DFT results

gas-phase SiH(CH3)3 + CH3 → SiH(CH2)(CH3)2 + CH4 abstraction transition state, on the doublet potential energy surface | ωB97X-D3(BJ) | bond-breaking C···H distance: 1.32 Å | Mayer bond order (MBO) of the C–H bond being broken: 0.52 | incipient C–H bond distance: 1.38 Å | MBO(C···H) for the bond being formed: 0.51